With DFT-r2SCAN, we obtain for PbLa2MnS5 (I4/mcm) a largest atomic moment of 3.96 μB, a magnetisation of 0.00 T and a lead of parallel spins over the best other order of -26.5 meV per magnetic atom.
With DFT-r2SCAN, we obtain for Fe2Pd3 (Cmcm) a largest atomic moment of 3.42 μB, a magnetisation of 1.24 T, a size of the spin polarisation at Fermi level of 49 % and a lead of parallel spins over the best other order of 42 meV per magnetic atom.